DFT results

With r²SCAN+rVV10, we obtain for the etch step (*Ge)(*GeH)2GeF + HF(g) + HF(g) → (*Ge)(*GeH)GeF2 + *GeH2 + HF(g) (HF breaking the Ge-Ge chain bond, with a second HF as the proton's relay) on Ge(110), with one H on each top Ge atom (1.36 nm² cell) a length of the new Ge-F bond in the product of 1.76 Å and a length of the new Ge-H bond in the product of 1.55 Å.
Calculations on the etch step (*Ge)2(*SiH)GeF + HF(g) → (*Ge)2GeF2 + *SiH2 (HF breaking the Ge-Si dimer bond) on Si0.5Ge0.5(100)-(2×1), with one H on each dimer atom (1.22 nm² cell) with r²SCAN+rVV10 (remark: one random arrangement of the alloy) yield a length of the new Ge-F bond in the product of 1.74 Å and a length of the new Si-H bond in the product of 1.48 Å.